{"formula": "CsRbCa2As2", "sg": "P4mm", "xc": "r2SCAN+rVV10", "onset of strong absorption (10 per μm) [eV]": 2.506, "reflectance at 589 nm [%]": 24.52, "refractive index at 589 nm": 2.961, "extinction coefficient at 589 nm": 0.027, "refractive index at 193 nm": 1.050, "extinction coefficient at 193 nm": 0.984}
{"formula": "SiGe3O8", "sg": "P-4", "xc": "GGA-PBEsol", "onset of strong absorption (10 per μm) [eV]": 5.006, "reflectance at 589 nm [%]": 6.656, "refractive index at 589 nm": 1.695, "extinction coefficient at 589 nm": 0.000, "refractive index at 193 nm": 1.795, "extinction coefficient at 193 nm": 0.505}
{"formula": "In3Ga3PAs5", "sg": "R3", "xc": "rMGGAC", "onset of strong absorption (10 per μm) [eV]": 2.882, "reflectance at 589 nm [%]": 27.95, "refractive index at 589 nm": 3.242, "extinction coefficient at 589 nm": 0.074, "refractive index at 193 nm": 1.588, "extinction coefficient at 193 nm": 2.777}
{"formula": "Fe2Si3Ge5As3P5", "sg": "P1", "xc": "HLE16", "onset of strong absorption (10 per μm) [eV]": 1.574, "reflectance at 589 nm [%]": 48.22, "refractive index at 589 nm": 5.127, "extinction coefficient at 589 nm": 1.436, "refractive index at 193 nm": 1.350, "extinction coefficient at 193 nm": 2.879}
{"formula": "Cs2CdTiO4", "sg": "I-4", "xc": "HSE", "onset of strong absorption (10 per μm) [eV]": 5.773, "reflectance at 589 nm [%]": 7.995, "refractive index at 589 nm": 1.788, "extinction coefficient at 589 nm": 0.000, "refractive index at 193 nm": 2.389, "extinction coefficient at 193 nm": 0.322}
{"formula": "RbCsAu4P2", "sg": "F222", "xc": "r2SCAN+rVV10", "onset of strong absorption (10 per μm) [eV]": 1.516, "reflectance at 589 nm [%]": 41.57, "refractive index at 589 nm": 3.123, "extinction coefficient at 589 nm": 2.092, "refractive index at 193 nm": 1.566, "extinction coefficient at 193 nm": 1.057}
{"formula": "Ga4TeSeS2", "sg": "Cm", "xc": "HLE16", "onset of strong absorption (10 per μm) [eV]": 3.174, "reflectance at 589 nm [%]": 22.78, "refractive index at 589 nm": 2.824, "extinction coefficient at 589 nm": 0.083, "refractive index at 193 nm": 2.023, "extinction coefficient at 193 nm": 2.044}
{"formula": "InAlO3", "sg": "Cmc2_1", "xc": "TASK", "onset of strong absorption (10 per μm) [eV]": 5.698, "reflectance at 589 nm [%]": 6.626, "refractive index at 589 nm": 1.693, "extinction coefficient at 589 nm": 0.000, "refractive index at 193 nm": 1.898, "extinction coefficient at 193 nm": 0.257}
{"formula": "Bi3ScO6", "sg": "R-3", "xc": "HSE", "onset of strong absorption (10 per μm) [eV]": 4.026, "reflectance at 589 nm [%]": 16.88, "refractive index at 589 nm": 2.395, "extinction coefficient at 589 nm": 0.000, "refractive index at 193 nm": 2.308, "extinction coefficient at 193 nm": 1.672}
{"formula": "magnesium tetraphosphide", "sg": "P2_1/c", "xc": "HSE", "onset of strong absorption (10 per μm) [eV]": 2.992, "reflectance at 589 nm [%]": 27.64, "refractive index at 589 nm": 3.215, "extinction coefficient at 589 nm": 0.071, "refractive index at 193 nm": 2.580, "extinction coefficient at 193 nm": 2.406}
{"formula": "YGa2ScN4", "sg": "Pmm2", "xc": "r²SCAN", "onset of strong absorption (10 per μm) [eV]": 3.436, "reflectance at 589 nm [%]": 20.96, "refractive index at 589 nm": 2.689, "extinction coefficient at 589 nm": 0.000, "refractive index at 193 nm": 2.062, "extinction coefficient at 193 nm": 1.642}
{"formula": "MgBeGe2P4", "sg": "C2", "xc": "mBJ", "onset of strong absorption (10 per μm) [eV]": 2.822, "reflectance at 589 nm [%]": 27.68, "refractive index at 589 nm": 3.220, "extinction coefficient at 589 nm": 0.007, "refractive index at 193 nm": 2.032, "extinction coefficient at 193 nm": 2.551}
{"formula": "Mg2Ga2AlVS6Se2", "sg": "Cm", "xc": "r²SCAN", "onset of strong absorption (10 per μm) [eV]": 3.006, "reflectance at 589 nm [%]": 17.59, "refractive index at 589 nm": 2.440, "extinction coefficient at 589 nm": 0.093, "refractive index at 193 nm": 2.444, "extinction coefficient at 193 nm": 1.405}
{"formula": "Sb4SiSe8", "sg": "F-43m", "xc": "r²SCAN", "onset of strong absorption (10 per μm) [eV]": 1.682, "reflectance at 589 nm [%]": 41.57, "refractive index at 589 nm": 4.449, "extinction coefficient at 589 nm": 0.875, "refractive index at 193 nm": 1.245, "extinction coefficient at 193 nm": 1.836}
{"formula": "CaAg2GeS4", "sg": "I222", "xc": "HSEsol", "onset of strong absorption (10 per μm) [eV]": 3.317, "reflectance at 589 nm [%]": 20.48, "refractive index at 589 nm": 2.653, "extinction coefficient at 589 nm": 0.013, "refractive index at 193 nm": 2.455, "extinction coefficient at 193 nm": 1.663}
{"formula": "As2SSe2", "sg": "C2/m", "experiment": "As2SSe2 (amorphous): refractive index = 2.7 (at 1550 nm)", "xc": "rev-vdW-DF2", "onset of strong absorption (10 per μm) [eV]": 1.080, "reflectance at 589 nm [%]": 62.19, "refractive index at 589 nm": 6.129, "extinction coefficient at 589 nm": 3.745, "refractive index at 193 nm": 0.828, "extinction coefficient at 193 nm": 1.427}